Computed values

| Crystal | Symmetry | Case | Method | Result |
|---|---|---|---|---|
| SrPdCuGe2 | I-4m2 | - | LDA | DOS within ~0.4 eV of EF 0.449 states/eV per atom |
| V6RhGa | Pm-3 | neutral Rh-site vacancy (v_Rh), periodic cell with 32 atoms | BLYP | DOS within ~0.4 eV of EF 1.208 states/eV per atom |
| Sn3Sb4 | C2/m | - | optB88-vdW | DOS within ~0.4 eV of EF 0.398 states/eV per atom |
| Sc2NbSi2 | P4/mbm | Hf substituting for Nb, 1 in 6 | HSE06 | DOS within ~0.4 eV of EF 0.578 states/eV per atom |
| Ag2CuSnSe4 | I-42m | neutral Ag antisite on the Sn site (AgSn), periodic cell with 32 atoms | HISS | DOS within ~0.4 eV of EF 0.464 states/eV per atom |
| MoRh7 | Fm-3m | neutral Mo antisite on the Rh site (MoRh) (next to 2 Mo and 10 Rh), periodic cell with 32 atoms | HSE06 | DOS within ~0.4 eV of EF 0.741 states/eV per atom |
| KSmTe2 | R-3m | - | PBEsol | DOS within ~0.4 eV of EF 2.037 states/eV per atom; spin polarization near EF 89.06 %; highest spin moment of any atom 5.282 μ_B |
| LaCo2 | Fd-3m | - | LDA | DOS within ~0.4 eV of EF 1.509 states/eV per atom; spin polarization near EF -14.07 %; highest spin moment of any atom 0.164 μ_B |